Computed values

We ran r2SCAN on a pair made of a missing As atom and a substitutional N impurity at the As site in GaAs (Cs-symmetric defect, net charge +3) and found that its shortest N–Ga bond length at the defect (64-site supercell, single k-point) is 1.968 Å and its net μ_spin is 0 μ_B.